compound	space group	system	functional	result
Co3Si	I-4, No. 82	-	PBEsol+DMFT at 600 K with a fixed double counting	percentage of magnetic-ion-derived states at the poorer edge of the DMFT gap Eg, reported as 0 if Eg is zero or set by a wide band 0.00 %
CoYC2	Amm2, No. 38	(100) surface plane, no spin	r2SCAN	workfunction 2.28 eV
AlSc2La3O9	C2/c, No. 15	-	r2SCAN	atomic volume 12.5 Å3/atom
AlSnNbO6	P2	no spin	r2SCAN+U+rVV10	E_form -2.75 eV per atom